Computed values

r2SCAN meta-GGA run on triclinic Cu₂TlAlSe₃S (No. 1) finished: volume = 22.7 Å³/atom
HISS run on Pb3ZnS3Te (R3m) finished: volume = 28.9 Å³/atom
DFT (PBEsol) run on rhombohedral KH₃N₃C₃O₃Cl (No. 160) (remark: doubtful: it relaxed to a cell whose proportions differ from the given one's by over 8%) finished: volume = 16.5 Å³/atom
DFT (PBEsol) run on cubic Zr₄BN₃ (No. 221) finished: volume = 12.3 Å³/atom
SevenNet-0 (machine-learned potential) run on monoclinic intermetallic FePtNi₁₀ (No. 12), -2.4% uniaxial deformation along [010] finished: volume = 11.2 Å³/atom
r2SCAN meta-GGA run on tetragonal intermetallic V₂Mo (No. 139) finished: volume = 13.9 Å³/atom
optB88-vdW run on rhombohedral CaSrSTe (No. 160) finished: volume = 29.9 Å³/atom
PET-OMat-S+D3(BJ) (machine-learned potential) run on rhombohedral InGaSSe (No. 160), under biaxial strain of -3% in the (0001) plane finished: volume = 24.0 Å³/atom